heavily doped InGaZnO4 (R3m) in which 3.1×10²¹ titanium atoms per cm³ replace 25% of the indium atoms, Ga and Zn ordered into separate layers, periodic impurities in the neutral charge state, lattice vectors from r2SCAN before doping, SOC off; HSE06 on r2SCAN geometries (remark: not checked against measurements); Ti character at the bottom of the conduction band: 4.6 %; conduction band edge spin splitting (minority minus majority): -0.025 eV
heavily doped InGaZnO4 (R3m) in which 1.4×10²¹ titanium atoms per cm³ replace 11.1% of the zinc atoms, Ga and Zn ordered into separate layers, periodic impurities in the neutral charge state, lattice vectors from r2SCAN before doping, SOC off; HSE06 on r2SCAN geometries (remark: not checked against measurements); Ti character at the bottom of the conduction band: 0.5 %; conduction band edge spin splitting (minority minus majority): 0.008 eV